DFT results

SrLaO2(O2) (space group No. 8), (100)-oriented surface, O termination above O, O and Sr, from the bulk band edges by HSE06 → E_vac − E_CBM 4.37 eV
WMoTe2Se2 (space group No. 187), vacancy on the selenium sublattice, in the growth that favours it most by r2SCAN+rVV10 with HSE06 band edges (remark: further charges may be stable) → defect formation energy at mid-gap 2.85 eV
Cd2ZnTe3 (space group No. 9), indium-on-cadmium substitution, site 4a at 0.0 0.25 0.5 by HSE06 (remark: further charges may be stable) → charge-state transition level (+1/0) referenced to the VBM 1.75 eV, charge-state transition level (+1/0) under the CBM 0.01 eV
Heusler Rh2MnGe, (111)-oriented surface, Rh termination above Ge by r2SCAN → WF 4.25 eV
Fe3AlC (space group R-3m), (10-11) surface, ending in Fe2C over FeAl and, on the other side, ending in FeAl over Fe2C by r2SCAN → average surface formation energy 1.98 J m⁻², mean direction-averaged surface stress (tensile positive) 1.6 N/m
NaLi2CuBr4 (space group No. 121), copper on the lithium site by r2SCAN+rVV10 with HSE06 band edges → unpaired electron number in the q = +1 state 1, unpaired electron number in the q = 0 state 0.00
LaTa3O9 (space group No. 12), lanthanum on the tantalum site, site 4i at 0.25 0 0.73 by r2SCAN with HSE06 band edges → unpaired electron number in the q = +1 state 1, unpaired electron number in the q = 0 state 0.00, unpaired electron number in the q = -2 state 0.00
Ba2IrCuAl4 (space group No. 38), (010)-oriented surface, Ba2IrCuAl4 termination above Ba2IrCuAl4 by r2SCAN → scalar surface stress ½ Tr f (positive if tensile) 0.7 N/m
Mo9Se11 (space group P63/m), (10-10) surface, ending in Se over 2 Se by r2SCAN → outward relaxation of surface Se atoms relative to the slab center -0.05 Å
Si2SeS3 (space group Cm), Se vacancy by DD-RSH-CAM → charge-state transition level (0/−1) referenced to the VBM 3.94 eV, charge-state transition level (0/−1) under the CBM 0.52 eV
W2MoSe2S4 (space group No. 187), vacancy on the molybdenum sublattice by DD-RSH-CAM → charge-state transition level (0/−1) referenced to the VBM 1.00 eV, charge-state transition level (0/−1) under the CBM 0.56 eV
Fe2Ga3 (space group No. 164), (0001)-oriented surface, Ga termination above Fe by r2SCAN → WF 4.48 eV
FeMoCl6 (space group No. 163) by HSE06 → calculated monolayer bandgap Eg 1.87 eV
Sr2Co(BO3)2 (space group No. 12), (001)-oriented surface, Sr termination above 2 O by r2SCAN+U → surface energy γ 0.59 J m⁻²
RbBaTaS4 (space group No. 62), (100)-oriented surface, Rb termination above 2 S, S, Ta and BaS by r2SCAN+rVV10 → surface energy γ 0.44 J m⁻²
HgBeTe2 (space group I-42d), Hg on Te's site, in the growth that favours it most by r2SCAN+rVV10 with HSE06 band edges (remark: further charges may be stable) → defect formation energy of the +2 charge state for EF at the valence band edge 0.46 eV, defect formation energy of the +1 charge state for EF at the valence band edge 1.29 eV, defect formation energy of the 0 charge state for EF at the valence band edge 1.81 eV, defect formation energy of the -1 charge state for EF at the valence band edge 3.16 eV, defect formation energy of the -2 charge state for EF at the valence band edge 4.44 eV, defect formation energy of the -3 charge state for EF at the valence band edge 6.92 eV